Calculated properties

With r²SCAN, we obtain for the (001) surface plane of Ir8Al (I4/mmm, tetragonal) (3.8 Å film) a surface energy γ of 2.92 J/m².